Computed values

compound, symmetry, case, method, remark, result, observed
B5As2Sb3, #44, -, r2SCAN, -, density 5.811 g/cm³; mean distance to the nearest neighbour 2.141 Å; lattice constant a 3.584 Å; lattice constant b 17.95 Å; lattice constant c 5.055 Å; mean distance from the B site to its 4 nearest neighbours 2.196 Å, -
K2PbSe2, #164, -, HSE06, -, density 4.415 g/cm³; mean distance to the nearest neighbour 3.137 Å; lattice constant a 4.952 Å; mean distance from the K site to its 7 nearest neighbours 3.418 Å, -
ordered Ac2Se0.5S1.5Te, #8, -, HSE06, -, density 6.559 g/cm³; mean distance to the nearest neighbour 3.054 Å; lattice constant a 18.21 Å; lattice constant b 4.927 Å; lattice constant c 8.551 Å; β of the conventional cell 118.0 °, -
VSiW, #107, -, r2SCAN, -, density 10.56 g/cm³; mean distance to the nearest neighbour 2.624 Å; lattice constant a 3.184 Å; lattice constant c 8.151 Å; mean distance from the Si site to its 8 nearest neighbours 2.634 Å, -
TaAgPtPd, #119, -, r2SCAN, -, density 15.48 g/cm³; mean distance to the nearest neighbour 2.777 Å; lattice constant a 3.928 Å; lattice constant c 8.209 Å; mean distance from the Ag site to its 12 nearest neighbours 2.819 Å, -
ScLuO3, #187, -, r2SCAN, -, density 5.585 g/cm³; mean distance to the nearest neighbour 2.154 Å; lattice constant a 5.651 Å; lattice constant c 2.880 Å; mean distance from the Sc site to its 6 nearest neighbours 2.139 Å, -
SiO2, #62, -, r2SCAN, -, density 2.877 g/cm³; mean distance to the nearest neighbour 1.648 Å; lattice constant a 5.213 Å; lattice constant b 3.531 Å; lattice constant c 7.537 Å; mean distance from the Si site to its 5 nearest neighbours 1.713 Å, SiO2 (hexagonal quartz-like): density = 2.65 g/cm³
ordered HfS0.5Se0.5Te, #44, -, PBEsol, -, density 7.317 g/cm³; mean distance to the nearest neighbour 2.637 Å; lattice constant a 3.654 Å; lattice constant b 12.05 Å; lattice constant c 7.457 Å; mean distance from the Hf site to its 4 nearest neighbours 2.640 Å, -
GeTiN2O, #107, -, r2SCAN, -, density 4.002 g/cm³; mean distance to the nearest neighbour 1.845 Å; lattice constant a 3.702 Å; lattice constant c 9.963 Å; mean distance from the Ge site to its 5 nearest neighbours 1.919 Å, -
BaHfBi2O8, C2/m, -, r2SCAN, -, density 7.476 g/cm³; mean distance to the nearest neighbour 2.090 Å; lattice constant a 8.009 Å; lattice constant b 6.633 Å; lattice constant c 7.386 Å; β of the conventional cell 102.6 °, -
KIBr2, #194, -, r2SCAN, -, density 2.771 g/cm³; mean distance to the nearest neighbour 2.877 Å; lattice constant a 5.238 Å; lattice constant c 16.44 Å; mean distance from the K site to its 6 nearest neighbours 3.325 Å, -
Sr2InNbO6, #225, -, r2SCAN, -, density 5.824 g/cm³; mean distance to the nearest neighbour 2.170 Å; lattice constant a 8.175 Å; mean distance from the In site to its 6 nearest neighbours 2.116 Å, -
ordered Si0.5Ge0.5S2, #88, -, r2SCAN+D3(BJ), -, density 2.948 g/cm³; mean distance to the nearest neighbour 2.158 Å; lattice constant a 4.828 Å; lattice constant c 22.13 Å; mean distance from Ge to its 4 nearest neighbours 2.239 Å; mean distance from Si to its 4 nearest neighbours 2.142 Å, -
Mo2SnN, #194, -, r2SCAN, -, density 9.081 g/cm³; mean distance to the nearest neighbour 2.323 Å; lattice constant a 3.262 Å; lattice constant c 12.88 Å; mean distance from the Mo site to its 3 nearest neighbours 2.119 Å, -
Ba2BiI, #166, -, r2SCAN, -, density 5.352 g/cm³; mean distance to the nearest neighbour 3.553 Å; lattice constant a 5.136 Å; lattice constant c 24.88 Å; mean distance from the Bi site to its 6 nearest neighbours 3.482 Å, -
BaCaAlAu2, #119, -, r2SCAN, -, density 7.492 g/cm³; mean distance to the nearest neighbour 3.001 Å; lattice constant a 4.583 Å; lattice constant c 12.63 Å; mean distance from the Al site to its 8 nearest neighbours 3.053 Å, -
Fr2AgSbBr2Cl4, #139, -, r2SCAN, -, density 4.949 g/cm³; mean distance to the nearest neighbour 2.928 Å; lattice constant a 7.652 Å; lattice constant c 11.20 Å; mean distance from the Sb site to its 6 nearest neighbours 2.712 Å, -
Ba2ZrMnO6, #225, -, HSE06, not the ground state, density 6.591 g/cm³; mean distance to the nearest neighbour 2.127 Å; lattice constant a 8.046 Å; mean distance from the Ba site to its 12 nearest neighbours 2.846 Å, -
LaIn2NC2, #164, -, PBEsol, -, density 7.567 g/cm³; mean distance to the nearest neighbour 2.421 Å; lattice constant a 3.574 Å; lattice constant c 8.065 Å; mean distance from the In site to its 6 nearest neighbours 2.415 Å, -
Pb2Cd3S3Te2, R3m, -, r2SCAN, -, density 5.612 g/cm³; mean distance to the nearest neighbour 2.727 Å; lattice constant a 4.351 Å; lattice constant c 59.71 Å; mean distance from the Pb site to its 4 nearest neighbours 2.999 Å, -
BaMgGeSe4, #125, -, r2SCAN, -, density 4.187 g/cm³; mean distance to the nearest neighbour 2.556 Å; lattice constant a 8.138 Å; lattice constant c 6.589 Å; mean distance from the Ge site to its 4 nearest neighbours 2.382 Å, -
La3YCo4, #44, -, r2SCAN, -, density 6.795 g/cm³; mean distance to the nearest neighbour 2.605 Å; lattice constant a 4.782 Å; lattice constant b 9.206 Å; lattice constant c 8.232 Å; mean distance from La to its 6 nearest neighbours 2.997 Å, -
WZrC2, R-3m, -, r2SCAN, -, density 10.81 g/cm³; mean distance to the nearest neighbour 2.231 Å; lattice constant a 3.188 Å; lattice constant c 15.66 Å; mean distance from the Zr site to its 6 nearest neighbours 2.312 Å, -
Sr2Sc2Si2O, #139, -, r2SCAN, -, density 3.555 g/cm³; mean distance to the nearest neighbour 2.563 Å; lattice constant a 4.397 Å; lattice constant c 16.30 Å; mean distance from the Sr site to its first shell of neighbours 2.772 Å, -
YNiAl2, #63, -, r2SCAN, -, density 4.720 g/cm³; mean distance to the nearest neighbour 2.539 Å; lattice constant a 4.028 Å; lattice constant b 10.30 Å; lattice constant c 6.837 Å; mean distance from the Y site to its 13 nearest neighbours 3.148 Å, -
RuAl7, #65, -, r2SCAN, -, density 4.019 g/cm³; mean distance to the nearest neighbour 2.728 Å; lattice constant a 5.495 Å; lattice constant b 7.835 Å; lattice constant c 5.565 Å; mean distance from the Ru site to its 12 nearest neighbours 2.754 Å, -
TiFeCoSi, #216, -0.75% isotropic strain within the (001) plane, r2SCAN, -, density 6.959 g/cm³; mean distance to the nearest neighbour 2.454 Å; shortest distance from Ti to its first shell of neighbours 2.454 Å; longest distance from Ti to its first shell of neighbours 2.454 Å; strain normal to the (001) plane 0.847 %, -
Cu4Al3, #71, -, r2SCAN, -, density 6.210 g/cm³; mean distance to the nearest neighbour 2.523 Å; lattice constant a 2.906 Å; lattice constant b 3.330 Å; lattice constant c 18.51 Å; mean distance from the Cu site to its 12 nearest neighbours 2.632 Å, Cu4Al3 (ζ): density = 5.6 g/cm³
AsN2F5, #71, -, r2SCAN+D3(BJ), -, density 2.626 g/cm³; mean distance to the nearest neighbour 1.568 Å; lattice constant a 3.779 Å; lattice constant b 7.821 Å; lattice constant c 8.468 Å; mean distance from the As site to its 6 nearest neighbours 1.759 Å, -
SrMgZnAl2, I-4m2, -, r2SCAN, -, density 3.311 g/cm³; mean distance to the nearest neighbour 2.829 Å; lattice constant a 4.488 Å; lattice constant c 11.52 Å; mean distance from the Al site to its 5 nearest neighbours 2.715 Å, -
SrMgPCl, #156, -, r2SCAN, -, density 2.769 g/cm³; mean distance to the nearest neighbour 2.650 Å; lattice constant a 4.235 Å; lattice constant c 6.886 Å; mean distance from the Mg site to its 4 nearest neighbours 2.568 Å, -
H, #139, at p = 2 GPa, HSE06+D3, -, density 0.222 g/cm³, "H2 (solid, P63/mmc) at ambient pressure: density = 86.48 kg/m³ (13.803 K, para-hydrogen, at triple point)"